{"compound": "amorphous InGaZnO4 of low density (5.53 g/cm³)", "system": "Zn atom (bonded to 4 O; 3.51 Å from the defect) at an O vacancy (charge 0; the missing O was bonded to 2 In and 1 Zn; nearest metals In at 1.6 Å, In at 1.9 Å, Zn at 3.4 Å, Zn at 3.4 Å and Zn at 3.5 Å)", "method": "r²SCAN", "remark": "not checked against measurements; a learned potential made the glass; with the core hole its sign may differ", "initial-state contribution to the Zn 1s binding energy shift from the average over Zn atoms in the defect-free film [eV]": 0.01, "change in the atom's initial-state Zn 1s binding energy on introducing the defect [eV]": 0.34}